With PBEsol, we obtain for FeCo<sub>2</sub>Ga in No. 225 (pressurized to 4.5 GPa) a lattice constant a of 5.623 Å, a density of 9.095 g/cm³, a mean distance to the nearest neighbour of 2.435 Å, a shortest distance from Fe to its first shell of neighbours of 2.435 Å, a longest distance from Fe to its first shell of neighbours of 2.435 Å and a change in volume of -1.946 %. In experiments on FeCo2Ga (Fm-3m) at ambient pressure, a = 5.737 Å (298 K). With HSE06, we obtain for RbMgIrCl<sub>6</sub> in No. 149 a reflectance at 589 nm of 8.550 %, a refractive index at 589 nm of 1.827, an extinction coefficient at 589 nm of 0.000, a refractive index at 193 nm of 2.349 and an extinction coefficient at 193 nm of 1.017. Calculations on Ge<sub>3</sub>C<sub>2</sub> in No. 119 (pressurized to 4 GPa) with r2SCAN+rVV10 yield a volume of 13.7 Å³ per atom. With r2SCAN, we obtain for TiTa2Mo5 in I4/mmm (+1.6% uniaxial strain along [110], other dimensions held) a density of states within about 0.2 eV of the Fermi level of 0.791 states/eV per atom, an energy relative to the unstrained cell of 3.657 meV/atom and a uniaxial stress, positive in tension of 4.931 GPa.